r2SCAN predicts that CaNiZn2 [#63] has an absorptive part of the interband relative permittivity at 3 eV of 8.4 and an absorptive part of the interband relative permittivity at 5 eV of 3.5.